Compound & Symmetry & Case & Functional & Result \\
\hline
La2Rh3Si & R-3m & no spin & r²SCAN & G-modulus 37 GPa; elastic modulus (E) 102 GPa \\
ytterbium digermanide (YbGe2) & P6/mmm & - & r²SCAN & magnetic moment 0.00 μ_B/atom \\
ZrMgN2 & P4/mmm & - & r²SCAN & volume per atom 11.3 Å³ per atom \\
Ni4TiP2 & P42/mnm & - & r²SCAN & maximum local moment m_max 0.29 μB; Js 0.10 T; absolute value of the spin polarization at EF 0.0 %; FM stabilisation energy against the most favourable competing order 6 meV per magnetic atom \\
MgCoGe & Imma & - & r²SCAN & mass density 5.97 g cm⁻³; E_coh per atom 3.53 eV atom⁻¹; DOS at the Fermi level 0.365 per eV per atom \\
potassium osmate (K2OsO4) & Amm2 & - & r²SCAN & formation energy from the elements -1.57 eV atom⁻¹ \\
ZrNi3S4 & Pm-3n & - & r²SCAN & formation energy from the elements -0.77 eV atom⁻¹ \\
Ni5LuP3 & Cmcm & - & r²SCAN & calculated Eg 0.00 eV \\
GaBe2BS5 & P1 & - & r²SCAN & magnetic moment 0.00 μ_B/atom \\
Bi2Ge2PoTe4 & P3m1 & - & vdW-DF-cx & exfoliation energy 25.3 meV Å⁻² \\
SrNi3O4 & Pm-3n & - & GGA-PBE & formation energy from the elements -1.23 eV atom⁻¹ \\
NaCs3Te & Pnma & - & GGA-PBE & magnetic moment 0.00 μ_B/atom \\
GaSrBO4 & I-4 & - & HSE & calculated smallest valence-to-conduction band separation at the same k-point 6.18 eV \\
Ga4Re & P4/mmm & - & r²SCAN & magnetic moment 0.00 μ_B/atom \\
U3NaO8 & P-62m & - & r2SCAN+rVV10 & maximum local moment m_max 0.89 μB; Js 0.00 T; FM stabilisation energy against the most favourable competing order -12 meV per magnetic atom \\
OsMnO4 & P21/c & - & r²SCAN & maximum local moment m_max 2.57 μB; Js 0.00 T; FM stabilisation energy against the most favourable competing order -42 meV per magnetic atom \\